formula; symmetry; method; total magnetic moment per atom [μB per atom]
U3Ru2Si4; No. 189; r²SCAN; 0.00
Re2FeB; No. 63; r²SCAN; 0.59
LiZn2BO4; I-4; r²SCAN; 0.00
BaMgF4; No. 36; r2SCAN+rVV10; 0.00